First-principles data

Within HISS, the (10-10) surface of Ti5Ni7 (P-3m1) (8.2 Å film) is found to have a density of states within about 0.2 eV of the Fermi level of 0.583 states/eV per atom. Within MACE-MPA-0+D3(BJ) (machine-learned potential), ZrKRbCl6 (I-4) is found to have a volume of 29.2 Å³/atom.